Formula & Symmetry & Theory & Remark & Result \\
\hline
SnGeS₂Se₂ & P2₁/m & PBE+D3(BJ) & - & Voigt–Reuss–Hill shear modulus 22.17 GPa; Hill-averaged Young's modulus 55.43 GPa; polycrystalline Poisson's ratio ν (Hill average) 0.250 \\
Na3P & Immm & DFT (PBEsol) & - & Voigt–Reuss–Hill shear modulus 14.76 GPa; Hill-averaged Young's modulus 37.86 GPa; polycrystalline Poisson's ratio ν (Hill average) 0.282; polycrystalline longitudinal sound velocity 4.919 km s⁻¹; transverse elastic wave velocity in the polycrystal 2.709 km s⁻¹; Debye temperature Θ_D from the average sound velocity 327.8 K \\
half-Heusler CdLiAs & F4̄3m & DFT (PBE) & doubtful & Voigt–Reuss–Hill shear modulus 26.68 GPa; Hill-averaged Young's modulus 67.43 GPa; C11 78.19 GPa; C12 32.19 GPa; C44 29.46 GPa; polycrystalline Poisson's ratio ν (Hill average) 0.264 \\
Cd₄SeS₃ & P4̄3m & PET-MAD-S 1.6 (machine-learned potential) & - & Voigt–Reuss–Hill shear modulus 14.60 GPa; Hill-averaged Young's modulus 40.38 GPa; mixing enthalpy with respect to F4̄3m CdSe and F4̄3m CdS 3.357 meV per atom; polycrystalline Poisson's ratio ν (Hill average) 0.383; polycrystalline longitudinal sound velocity 3.944 km s⁻¹; transverse elastic wave velocity in the polycrystal 1.717 km s⁻¹ \\
In₅P₄As & R3m & GFN1-xTB (tight binding) & - & Voigt–Reuss–Hill shear modulus 22.65 GPa; Hill-averaged Young's modulus 60.82 GPa; C11 99.57 GPa; C12 49.77 GPa; C13 44.17 GPa; C33 105.5 GPa \\
Zn₈S₄Se₃Te & Pm & PET-OMAD-S (machine-learned potential) & - & Voigt–Reuss–Hill shear modulus 29.40 GPa; Hill-averaged Young's modulus 76.78 GPa; maximum phonon frequency at Γ (simulation cell) 325.4 cm-1 \\
GaAl2As2Sb & Cm & PET-OMAD-S (machine-learned potential) & - & Voigt–Reuss–Hill shear modulus 34.34 GPa; Hill-averaged Young's modulus 86.35 GPa; polycrystalline Poisson's ratio ν (Hill average) 0.258; H_V (empirical estimate) 5.185 GPa; polycrystalline longitudinal sound velocity 4.877 km s⁻¹; transverse elastic wave velocity in the polycrystal 2.787 km s⁻¹ \\
Zn₂HgTe₃ & P3m1 & PET-OMat-S+D3(BJ) (machine-learned potential) & - & Voigt–Reuss–Hill shear modulus 17.45 GPa; Hill-averaged Young's modulus 46.28 GPa; C11 69.95 GPa; C12 30.66 GPa; C13 29.01 GPa; C33 82.14 GPa \\
VTi₂Hf₂N₅ & Imm2 & SevenNet-l3i5 (machine-learned potential) & - & Voigt–Reuss–Hill shear modulus 109.8 GPa; Hill-averaged Young's modulus 289.1 GPa; maximum phonon frequency at Γ (simulation cell) 568.6 cm-1; polycrystalline Poisson's ratio ν (Hill average) 0.316; polycrystalline longitudinal sound velocity 6.670 km s⁻¹; transverse elastic wave velocity in the polycrystal 3.457 km s⁻¹ \\
Cd₂CaSr & Fm3̄m & MACE-MPA-0 (machine-learned potential) & - & Voigt–Reuss–Hill shear modulus 16.10 GPa; Hill-averaged Young's modulus 39.97 GPa; maximum phonon frequency at Γ (simulation cell) 132.4 cm-1; mixing enthalpy with respect to Pm3̄m SrCd and Pm3̄m CaCd 11.76 meV per atom; polycrystalline Poisson's ratio ν (Hill average) 0.241; polycrystalline longitudinal sound velocity 3.181 km s⁻¹ \\
NbTaTiHfB₈ & Pmmm & SevenNet-0 (machine-learned potential) & - & Voigt–Reuss–Hill shear modulus 100.6 GPa; Hill-averaged Young's modulus 268.7 GPa; maximum phonon frequency at Γ (simulation cell) 722.8 cm-1; mixing enthalpy with respect to Pmmm Ti₂TaNbB₈ and Pmmm Hf₂TaNbB₈ 0.830 meV per atom \\
SnZnMgO₄ & Imma & rigid-ion Morse (force field) & - & Voigt–Reuss–Hill shear modulus 49.49 GPa; Hill-averaged Young's modulus 134.0 GPa \\